First-principles data

r2SCAN+rVV10 gives InSSi in P2/m an E_f of -0.43 eV per atom.